Simulation summary

DFT-LDA gives the (11-20) surface of SnGe4SeTe4 in R3m (4.2 Å film) an ionization potential of 5.00 eV.
DFT (PBEsol) gives cubic NSc(001) (8.9 Å film) a density of states within about 0.2 eV of the Fermi level of 0.017 states/eV per atom.
DFT (PBEsol) predicts that the (001) surface of B20 NiSi in P213 (4.5 Å film) has a mean distance to the nearest neighbour of 2.270 Å, a distance between the film's outermost nuclei of 2.818 Å and a shortest distance between two atoms of 2.252 Å.
vdW-DF-C09 predicts that the point defect Hg(Al) (next to 3 As and 1 P) in Al2AsP in P3m1 (1 in 18) (remark: doubtful: it includes the strain energy of another functional's geometry) has a substitution energy of 1.67 eV.
DFT (PBEsol) predicts that NbW3(010) in Cmmm (4.5 Å film) has a surface energy of 3.22 J/m2.
DFT (PBE) gives AuCu3-type LaPd3(111) (7.2 Å film) a density of states within about 0.2 eV of the Fermi level of 0.440 states/eV per atom.
DFT-LDA gives the point defect Au(Fe) in a sheet of FeS (25% Au) a work function of 4.68 eV.
DFT (PBEsol) gives BaBr3Fe4P3Sr in Amm2 a volume of 21.3 Å³/atom.
r2SCAN meta-GGA gives the point defect Ni(Cu) (site 5 of 6) in Co4Cu3 in P3m1 (16.7% Ni) a density of states within about 0.4 eV of the Fermi level of 0.650 states/eV per atom, a spin polarisation near the Fermi level of -57.01 %, a net spin moment of the cell of 14.76 μB and a largest spin moment on one atom of 1.924 μB.
DFT-LDA predicts that AlGaO3(11-20) in R-3 (7.3 Å film) (remark: doubtful: it includes the strain energy of another functional's geometry) has a surface energy of 2.04 J/m2.
DFT (PBEsol) gives Ag2Al5Cu3 in C2/m a lattice constant a of 12.15 Å, a lattice constant b of 4.134 Å, a lattice constant c of 7.242 Å, a density of 5.982 g/cm³, a mean distance to the nearest neighbour of 2.493 Å and a β of the conventional cell of 124.3 °.
DFT (PBEsol) gives GaInPt in F-43m a density of states within about 0.4 eV of the Fermi level of 0.434 states/eV per atom.
RPBE predicts that a neutral Se-on-S antisite (next to 2 Hf and 1 Sn) in a sheet of Hf3SnSe2S6 (36-atom cell, from the pure elements) (remark: doubtful: it includes the strain energy of another functional's geometry) has a formation energy of 0.27 eV.
DFT (PBE) predicts that Au3SSe5Y3 in R3 has a highest zone-centre vibration of the computed cell of 277.8 cm⁻¹ and an energy of mixing from AuYS2 and AuYSe2 in the P3m1 structure of -16.89 meV/atom.
r²SCAN+rVV10 predicts that ZrRuN2 in R-3m has a computed band gap of 0.67 eV.
TPSS predicts that Cl3Cs2I3PbSn in Pmmm has a computed band gap of 1.14 eV.
DFT (PBE) predicts that Ge substituting for Sb (next to 1 Al and 3 Ga) in InGa2Al2Sb5 in R3m (1 in 20) has a lattice constant a of 4.429 Å, a lattice constant c of 54.63 Å, a mean distance from the doped site to its 4 nearest neighbours of 2.524 Å and a change in volume per atom of -1.232 %.
PBE+U gives the point defect Pb(Cr) in CrCuO2 in C2/m (1 in 8) a net spin moment of the cell of 2 μB and a largest spin moment on one atom of 2.814 μB.
r2SCAN meta-GGA predicts that MnP-type PtSi(100) (11.2 Å film) has a work function of 5.03 eV. In the lab, PtSi (Pnma) shows a work function of 5.4 eV (300 K).
BLYP gives GeHfO4 in Cmmm (remark: doubtful: it includes the strain energy of another functional's geometry) a formation energy of -2.58 eV/atom.
DFT (PBE) gives GeO4Si in P21 a formation energy of -2.16 eV/atom.
MACE-MPA-0+D3(BJ) (machine-learned potential) predicts that Mo4S5SeTe2 in Cm has a bulk modulus of 56 GPa.
r²SCAN+D3(BJ)-ATM gives Ti substituting for V in Na3VO4 in I-42m (1 in 4) a substitution energy of 1.72 eV.
AM05 predicts that fcc Ir in Fm-3m has a density of states within about 0.2 eV of the Fermi level of 0.963 states/eV per atom and a mean Fermi velocity of 7.567 10⁵ m/s.